Crystal	Symmetry	Case	Functional	Remark	r²SCAN barrier height E$_{b}$ for dissociative chemisorption of gaseous CO [eV]
Hf2NiAl3	R-3m	(02-21) surface	DFT (r2SCAN)	on (02−21), with the saddle 1.81 eV below the gas	0.00